DFT results

Formula	Space group	System	Method	Remark	Mo 3d core-level binding energy shift from the defect-free crystal [eV]
molybdenite (molybdenum disulfide)	No. 194	O atom occupying a S lattice site next to an O atom occupying a S lattice site, 2H polytype, at the measured lattice, charge 0, atom: Mo with 2 O at 2.06 Å and 4 S at 2.40 Å, 2.1 Å from the defect	HSE06 ΔSCF on r²SCAN geometries	such values missed their lab check, which had only other elements	0.50